Computed values

With hybrid DFT (HSE06), we obtain for intermetallic Ti₄MnCu₃ in P4/mmm, no. 123 a DOS within ~0.2 eV of EF of 0.377 states/eV per atom, a near-EF spin polarization of -10.62 % and a maximum atom-resolved spin moment of 0.980 μB. With TPSS, we obtain for intermetallic VRu₃ in Pm3̄m, no. 221 a DOS within ~0.2 eV of EF of 1.169 states/eV per atom and a Fermi-surface average of vF of 4.438 10⁵ m/s.